Simulation summary

1. HfP<sub>4</sub>Sc<sub>3</sub> (Cmmm): r2SCAN meta-GGA colour CIELAB (L*) 69, colour CIELAB (a*) -3, colour CIELAB (b*) -3, colour CIELAB (C*) 4
2. InPt<sub>2</sub>SbSr (P2<sub>1</sub>/m): r2SCAN meta-GGA colour CIELAB (L*) 80, colour CIELAB (a*) -3, colour CIELAB (b*) 15, colour CIELAB (C*) 16